Calculated properties

ordered In0.8Al0.2As0.4Sb0.6 [Imm2, No. 44], (100) face, film thickness 6.6 Å by PET-MAD-S 1.6 (machine-learned potential) → E_surf 0.55 J/m²